Computed values

Within HSE06+D3, BaYAgTe3 (space group #63) is found to have a calculated least direct gap of 1.59 eV, a density of 6.56 g/cm³ and an energy above competing phases of -44 meV/atom. ScZr2Sn (space group #123) was studied in GGA-PBE, where its volume equals 22.3 Å³ per atom. Within r²SCAN+rVV10, NaCaBiSe3 (space group #9) is found to have a density of 5.37 g/cm³, an energy above competing phases of 22 meV/atom and a cohesive energy of 3.66 eV/atom. Within r²SCAN+U+rVV10, WO2 (space group P63/mmc) (temperature: 300) is found to have a lattice thermal conductivity in its best direction at 300 K by the Boltzmann equation in r2SCAN+U of 255.42 W/(m K), a lattice thermal conductivity in its worst direction at 300 K by the Boltzmann equation in r2SCAN+U of 3.20 W/(m K), a ratio of the best direction's lattice thermal conductivity to the worst's at 300 K by the Boltzmann equation in r2SCAN+U of 79.92, a mean lattice thermal conductivity with one isotope of each element at 300 K by the Boltzmann equation in r2SCAN+U of 182.09 W/(m K), a mean width of the phonons, as a share of their frequency, at 300 K by the Boltzmann equation in r2SCAN+U of 0.4 % and a share of the lattice thermal conductivity that is tunnelling between modes at 300 K by the Boltzmann equation in r2SCAN+U of 0.0 %.